Simulation summary

formula; functional; bond dissociation enthalpy at 298 K [kJ/mol]
gas-phase reaction Ru(CO)4(PH3) → Ru(CO)3(PH3) + CO; CCSD(T)//PBE0-D3(BJ); 126.0